DFT results

Meep, on r2SCAN run on orthorhombic W2Mo3Si3 in No. 72 finished: photomask dense-line image contrast = 96.6 %, mask's best-focus shift between two pitches = 5.6 nm
Meep, on r2SCAN run on tetragonal NdPd2O4 in No. 88 finished: photomask dense-line image contrast = 100 %, mask's best-focus shift between two pitches = 9.0 nm
Meep, on r2SCAN run on Y5In3 in P63/mcm finished: photomask dense-line image contrast = 92.6 %, mask's best-focus shift between two pitches = 11.7 nm
Meep, on r2SCAN run on trigonal Mg2AuGa3 in No. 156 finished: photomask dense-line image contrast = 93.8 %, mask's best-focus shift between two pitches = 17.8 nm
Meep, on r2SCAN run on orthorhombic TiVW2 in No. 71 finished: photomask dense-line image contrast = 90.8 %, mask's best-focus shift between two pitches = 14.1 nm
Meep, on r2SCAN run on hexagonal LuIrSn in No. 189 finished: photomask dense-line image contrast = 93.1 %, mask's best-focus shift between two pitches = 8.3 nm
Meep, on r2SCAN run on monoclinic Er2NiGe in No. 11 finished: photomask dense-line image contrast = 94.9 %, mask's best-focus shift between two pitches = 6.6 nm
Meep, on r2SCAN+rVV10 run on rhombohedral In3Se2 in No. 166 finished: photomask dense-line image contrast = 94.4 %, mask's best-focus shift between two pitches = 11.1 nm
Meep, on r2SCAN run on Ca3Ag2Al7 in R-3m finished: photomask dense-line image contrast = 93.6 %, mask's best-focus shift between two pitches = 17.5 nm
Meep, on r2SCAN run on tetragonal La2MgIn8 in No. 123 finished: photomask dense-line image contrast = 93.5 %, mask's best-focus shift between two pitches = 18.0 nm
Meep, on r2SCAN+rVV10 run on tetragonal YCuIn2 in No. 139 finished: photomask dense-line image contrast = 92.9 %, mask's best-focus shift between two pitches = 13.9 nm
Meep, on r2SCAN run on tetragonal BaPd2O4 in No. 88 finished: photomask dense-line image contrast = 100 %, mask's best-focus shift between two pitches = 9.1 nm
Meep, on r2SCAN run on orthorhombic Ti3IrO in No. 63 finished: photomask dense-line image contrast = 92.5 %, mask's best-focus shift between two pitches = 11.4 nm
Meep, on r2SCAN run on tetragonal Tm4ZrN5 in No. 87 finished: photomask dense-line image contrast = 99.9 %, mask's best-focus shift between two pitches = 10.8 nm
Meep, on r2SCAN run on monoclinic Ba2PbBiO6 in No. 12 finished: photomask dense-line image contrast = 100 %, mask's best-focus shift between two pitches = 16.0 nm
Meep, on r2SCAN run on tetragonal Sc3MgAg4 in No. 123 finished: photomask dense-line image contrast = 93.7 %, mask's best-focus shift between two pitches = 8.8 nm
Meep, on r2SCAN run on hexagonal ZrMn6Ge6 in No. 191 finished: photomask dense-line image contrast = 92.7 %, mask's best-focus shift between two pitches = 7.4 nm
Meep, on r2SCAN+rVV10 run on tetragonal TiZnAl2 in No. 123 finished: photomask dense-line image contrast = 90.7 %, mask's best-focus shift between two pitches = 13.0 nm
Meep, on r2SCAN run on hexagonal Au2InGa2 in No. 194 finished: photomask dense-line image contrast = 94.0 %, mask's best-focus shift between two pitches = 14.5 nm
Meep, on r2SCAN run on rhombohedral Ag3BO3 in No. 155 finished: photomask dense-line image contrast = 99.9 %, mask's best-focus shift between two pitches = 12.5 nm
Meep, on r2SCAN+rVV10 run on orthorhombic Ca2Au3In5 in No. 36 finished: photomask dense-line image contrast = 94.3 %, mask's best-focus shift between two pitches = 16.0 nm
Meep, on r2SCAN run on SmMnSi in P4/nmm finished: photomask dense-line image contrast = 94.9 %, mask's best-focus shift between two pitches = 7.8 nm
Meep, on r2SCAN run on trigonal V2N in No. 164 finished: photomask dense-line image contrast = 94.1 %, mask's best-focus shift between two pitches = 9.7 nm
Meep, on r2SCAN run on tetragonal Ba3NiO5 in No. 140 finished: photomask dense-line image contrast = 99.4 %, mask's best-focus shift between two pitches = 15.4 nm